Cs2KCuF6 double perovskite, (111) biaxial strain, ε = -0.8%
functional: DFT-HSE06
lowest optical phonon at the zone centre (negative if imaginary): 63.64 cm⁻¹

MgHg2Cl6 (C2/m)
functional: PET-OMat-S+D3(BJ) (machine-learned potential)
lowest optical phonon at the zone centre (negative if imaginary): 22.49 cm⁻¹